Calculated properties

## monoclinic SnSi3C2Ge2 in Cm, +2% strain along the [001] axis, no transverse cell relaxation
DFT (PBEsol) results
mean nearest-neighbour (NN) spacing: 2.080 Å
shortest C–X distance (X in the first shell): 1.885 Å
longest C bond length in the first coordination shell: 2.235 Å

## In2ScAlN4 in Cm
DFT (PBE) results
arithmetic mean of the Voigt and Reuss shear moduli: 58.30 GPa
Young's modulus (Voigt–Reuss–Hill average): 153.6 GPa
Poisson's ratio νH in the Hill approximation: 0.317
speed of sound (longitudinal, polycrystalline): 6.460 km s⁻¹
transverse wave speed cT in a polycrystalline solid: 3.343 km s⁻¹